DFT (PBEsol) run on PtSnMo6 in Pm-3, cubic finished: isotropic shear modulus μ (Hill approximation) = 111.5 GPa, Young's modulus E in the Hill approximation = 293.0 GPa, maximum phonon frequency at Γ (simulation cell) = 255.7 1/cm, ΔH_mix relative to Mo3Sn (Pm-3n) and Mo3Pt (Pm-3n) = -7.049 meV atom⁻¹, ν (Hill average) = 0.314, polycrystalline longitudinal sound velocity = 5.918 km s⁻¹
HSE12s run on CuLi2 in I4/mmm, tetragonal, on the lattice of Ag2Cu finished: average DOS within approximately ±0.2 eV of the Fermi level = 0.356 states/eV per atom, average band velocity magnitude at EF = 7.674 10⁵ m/s
r2SCAN meta-GGA run on Mn3V2Ti in P4/mmm, tetragonal (remark: doubtful) finished: net magnetization = 0.25 Bohr magnetons per atom
DFT (PBEsol) run on NiPtCu8 in P2/m finished: formation enthalpy = -0.04 eV per atom
HSE06 hybrid DFT run on Ti3Ru3BP2 in P-62m finished: calculated VBM–CBM gap = 0.00 eV
HSE06+BSE run on Pb3CaF8 in Pm-3m, cubic finished: binding energy of the first direct exciton = 1.005 eV, spectral position of the lowest-energy bright exciton = 4.799 eV, index of refraction at 589 nm (excitons included) = 1.941
r2SCANh run on ordered Ba0.5Sr0.5AgTeF in P4mm, tetragonal finished: calculated Eg^dir = 2.456 eV
DFT (PBEsol) run on ordered MgS0.2Se0.8 in I4/mmm, tetragonal, +1.5% biaxial strain in the (001) plane, other dimensions held (remark: without LO-TO splitting) finished: ω_max(Γ) = 318 1/cm